{"formula": "monoclinic intermetallic Pt2Ni5Ga2", "sg": "C2/m", "case": "(110) surface, 6.8 Å film", "xc": "r2SCAN meta-GGA", "density of states within about 0.2 eV of the Fermi level [states/eV per atom]": 1.338}
{"formula": "orthorhombic Al3InAsSb3", "sg": "Amm2", "case": "neutral As on the In site, 32-atom cell", "xc": "r2SCAN meta-GGA", "mean outward shift of the defect site's first shell of neighbours [Å]": -0.008, "largest shift of a host atom [Å]": 0.059}
{"formula": "cubic intermetallic Sr2Ca6Ir", "sg": "Fm-3m", "case": "Pd substitutional on Ir, 1 in 4", "xc": "r2SCAN+SOC", "remark": "doubtful: it includes the strain energy of another functional's geometry", "substitution energy [eV]": -0.34}
{"formula": "cubic intermetallic Sr2Rh", "sg": "Fm-3m", "xc": "DFT (PBEsol)", "formation energy [eV per atom]": -0.06}
{"formula": "FeOCl-type ZrNCl", "case": "two-dimensional (2D) nanosheet, 3 layers", "xc": "rVV10", "electron affinity [eV]": 4.74}
{"formula": "Rb3Na2AuSb2", "sg": "R-3m", "xc": "PET-MAD-S 1.6 (machine-learned potential)", "remark": "without LO-TO splitting", "highest zone-center phonon [cm⁻¹]": 165}
{"formula": "orthorhombic intermetallic VCoNi", "sg": "Imm2", "xc": "DFT-LDA", "density of states within about 0.4 eV of the Fermi level [states/eV per atom]": 1.342}
{"formula": "Fe2Ga2S5", "case": "Al substituting for Fe in a sheet, 1 in 8", "xc": "DFT (PBEsol)", "remark": "not the ground state; doubtful: the cells may be in different spin or electronic states, so their differences needn't come from the stated change", "density of states within about 0.4 eV of the Fermi level [states/eV per atom]": 0.361}
{"formula": "cubic intermetallic AgInSn", "sg": "F-43m", "xc": "r2SCAN-L", "volume [Å³ per atom]": 25.3}
{"formula": "cobalt silicide (Co3Si)", "case": "film with its surfaces parallel to the (100) planes, about 8 Å thick, with Ni for the outermost Co", "xc": "DFT (PBEsol)", "work function [eV]": 5.08}
{"formula": "Hf2ZrAgN", "sg": "P4/mmm", "xc": "r2SCAN+SOC", "density of states within about 0.4 eV of the Fermi level [states/eV per atom]": 0.495}
{"formula": "orthorhombic intermetallic AuCu14Zn", "sg": "Amm2", "case": "neutral Cu-site vacancy (site 1 of 7), 48-atom cell", "xc": "DFT (PBEsol)", "density of states within about 0.4 eV of the Fermi level [states/eV per atom]": 0.304}
{"formula": "trigonal rubidium rhodium fluoride (Rb2RhF6)", "sg": "P-3m1", "case": "Ba substitutional on Rb, 1 in 6", "xc": "DFT (PBEsol)", "density of states within about 0.4 eV of the Fermi level [states/eV per atom]": 0.639, "spin polarisation near the Fermi level [%]": -39.30, "net spin moment of the cell [μB]": 2, "largest spin moment on one atom [μB]": 0.405}
{"formula": "tetragonal magnesium cadmium zinc oxide (Mg2CdZnO4)", "sg": "I-42m", "case": "(100) surface, 4.7 Å film", "xc": "DFT-LDA", "remark": "doubtful: it includes the strain energy of another functional's geometry", "surface energy [J/m²]": 2.50}
{"formula": "tetragonal MnSr2O3F", "sg": "P4/nmm", "case": "(100) surface, 9.5 Å film", "xc": "optB88-vdW", "remark": "not the ground state", "magnetic moment [μB per atom]": 0.57}
{"formula": "monoclinic Sn3MoS4Te4", "sg": "Cm", "case": "Se substitutional on Te (4-fold site), 1 in 8", "xc": "r2SCAN meta-GGA", "lattice constant a [Å]": 13.44, "lattice constant b [Å]": 8.100, "lattice constant c [Å]": 7.876, "mean distance from the doped site to its 4 nearest neighbours [Å]": 2.878, "change in volume per atom [%]": -0.362}
{"formula": "tetragonal magnesium copper gallium sulfide (Mg2CuGaS4)", "sg": "I-42m", "case": "Ag substitutional on Cu, 1 in 5", "xc": "GW (G0W0 from r2SCAN)", "computed widest gap near the Fermi level [eV]": 2.705, "computed gap between filled and empty levels [eV]": 2.705}
{"formula": "orthorhombic V4Hf4SiGe3", "sg": "Amm2", "xc": "SOGGA", "remark": "doubtful: it includes the strain energy of another functional's geometry", "energy of mixing from HfVGe and HfVSi in the I4/mmm structure [meV/atom]": -0.726}
{"formula": "rhombohedral intermetallic Ru2CoCu4Al", "sg": "R3m", "case": "Mn substitutional on Ru (next to 3 Al, 1 Co, 7 Cu and 3 Ru), 1 in 8", "xc": "DFT-LDA", "density of states within about 0.4 eV of the Fermi level [states/eV per atom]": 0.800, "spin polarisation near the Fermi level [%]": -18.08, "net spin moment of the cell [μB]": 11.29, "largest spin moment on one atom [μB]": 3.168}
{"formula": "tetragonal intermetallic V2Ni9Ga", "sg": "P4/mmm", "case": "Hg substitutional on Ga, 1 in 4", "xc": "r2SCAN meta-GGA", "density of states within about 0.4 eV of the Fermi level [states/eV per atom]": 0.840, "spin polarisation near the Fermi level [%]": 25.74, "largest spin moment on one atom [μB]": 0.470}
{"formula": "tetragonal MgHgGePbP4", "sg": "I-4", "xc": "DFT-LDA", "highest zone-centre vibration of the computed cell [cm⁻¹]": 370.3}
{"formula": "tetragonal intermetallic Mg4IrCu3", "sg": "P4/mmm", "case": "neutral Mg on the Cu site (site 3 of 3), 32-atom cell", "xc": "r2SCAN meta-GGA", "density of states within about 0.4 eV of the Fermi level [states/eV per atom]": 0.360}
{"formula": "K2VBr6", "sg": "C2/m", "case": "(001) surface, 5.9 Å film", "xc": "HSE06 hybrid DFT", "magnetic moment [μB per atom]": 0.11}
{"formula": "orthorhombic calcium tin oxide (CaSnO3)", "sg": "Pnma", "case": "(100) surface, 8.5 Å film", "xc": "PET-OMat-S (machine-learned potential)", "surface energy [J/m²]": 1.17}
{"formula": "trigonal hafnium niobium vanadium nitride (HfNb2VN4)", "sg": "P3m1", "case": "neutral Nb on the vanadium site, 32-atom cell", "xc": "DFT (PBEsol)", "density of states within about 0.4 eV of the Fermi level [states/eV per atom]": 0.294}
{"formula": "rhombohedral Cd4MgSe2Te3", "sg": "R3m", "case": "(11-20) surface, 6.7 Å film", "xc": "r2SCAN meta-GGA", "surface energy [J/m²]": 0.33}
{"formula": "cubic intermetallic NbCr", "sg": "Pm-3m", "case": "(110) surface, 6.5 Å film", "xc": "r2SCAN meta-GGA", "magnetic moment [μB per atom]": 0.86}
{"formula": "4H-AgI", "case": "two-dimensional (2D) nanosheet, 1 layer", "xc": "HISS", "electron affinity [eV]": 3.19}
{"formula": "Ga4B2N4AsP", "sg": "Cm", "xc": "r2SCAN meta-GGA", "electron effective mass [electron masses]": 0.23}
{"formula": "Y2Sb", "sg": "I4/mmm", "case": "Ge substituting for Sb, 1 in 10", "xc": "r2SCAN+D3(BJ)-ATM+SOC", "remark": "doubtful: it includes the strain energy of another functional's geometry", "substitution energy [eV]": 0.68}
{"formula": "monoclinic ordered AlP0.6As0.4", "sg": "C2", "case": "(100) surface, 8.8 Å film", "xc": "HISS", "remark": "doubtful: it includes the strain energy of another functional's geometry", "surface energy [J/m²]": 1.69}
{"formula": "monoclinic intermetallic Au4Ag5In", "sg": "C2/m", "xc": "SevenNet-l3i5 (machine-learned potential)", "formation energy [eV per atom]": -0.09}